DFT results

With r2SCAN, we obtain for V2MoSi(110) surface (space group Ama2) (3.8 Å slab) an electronic density of states near the Fermi level (within about 0.2 eV) of 0.976 states/eV per atom.

With MGGAC, we obtain for Pd7In3(110) surface (space group C2/m) (7.8 Å slab) an electronic density of states near the Fermi level (within about 0.2 eV) of 0.392 states/eV per atom.

With HSE06, we obtain for HfPd2Cu(110) surface (space group P4/mmm) (9.4 Å slab) (remark: doubtful) an electronic density of states near the Fermi level (within about 0.2 eV) of 0.311 states/eV per atom.

Calculations on Sr4RhAg(010) surface (space group C2/c) (14.4 Å slab) with PBEsol yield an electronic density of states near the Fermi level (within about 0.2 eV) of 0.679 states/eV per atom.

Calculations on MnS2 (space group R-3m) with vdW-DF2 yield an electronic density of states near the Fermi level (within about 0.2 eV) of 0.327 states/eV per atom, a ⟨vF⟩ of 1.952 10⁵ m/s, a spin polarization near the Fermi level of -21.64 % and a maximum local spin moment of 2.810 μ_B. Experimentally, MnS2 (Pa-3) has an ordered moment of 5 μB (for Mn, 4.2 K).

Calculations on the (001) surface of MgY2 (space group Cmcm) (13.5 Å film) with r²SCAN+D3(BJ)-ATM yield an electronic density of states near the Fermi level (within about 0.2 eV) of 1.264 states/eV per atom.

Calculations on HfVGa(100) surface (space group P4/nmm) (9.2 Å slab) with r2SCAN yield an electronic density of states near the Fermi level (within about 0.2 eV) of 0.962 states/eV per atom.

With HSE06, we obtain for a (10-10)-oriented film of Zr3CoNi2Al3 (around 12 Å in thickness, indices relative to the ordered structure's axes) an electronic density of states near the Fermi level (within about 0.2 eV) of 0.525 states/eV per atom.